Formula & Symmetry & System & Functional & Remark & Result & experiment \\
\hline
tantalum molybdenum silicide (Ta7MoSi4) & Imma & far pair & hybrid DFT (HSE06) & - & DOS within ~0.4 eV of E_F 0.464 states/eV per atom & - \\
4H-Ag(11-20) & P6_3/mmc & 7.2 Å film & HSE03 & doubtful & workfunction 4.0 eV & Ag (Fm-3m): work function 4.64 eV \\
tantalum nickel sulfide (Ta9Ni2S6) & P-62m & - & DFT (r2SCAN) & - & lattice parameter a 10.14 angstrom; cell parameter along the c axis 3.386 angstrom & a = 10.134, c = 3.37 Å \\
In2GaSb3 & Imm2 & - & DFT-PBEsol & - & ΔH_f -0.1 eV per atom & - \\